hexagonal Ti4HgPbC2 in P-6m2, (11-20) in-plane biaxial strain of -0.5%
functional: MACE-MPA-0 (machine-learned potential)
strain energy: 0.633 meV atom⁻¹
mean in-plane stress (negative in compression): -1.324 GPa